Compound  Symmetry  Case  Theory  Remark  ¹¹⁵In hyperfine A-tensor eigenvalue with the smallest absolute value [MHz]  ¹¹⁵In A-tensor principal component (middle in magnitude) [MHz]  Largest-magnitude principal value of the ¹¹⁵In hyperfine tensor [MHz]
bixbyite diindium trioxide  Ia-3, no. 206  point defect Tc_In, charge +3, spin 1/2, on the In site with 6 O at a mean 2.19 Å, about C2 symmetry, nucleus: In with 5 O at 2.08 to 2.20 Å, 3.48 Å from the atom with the most spin, mean of 2 alike  HSE06  the isotropic part lacks core polarization  22.3  22.7  24.8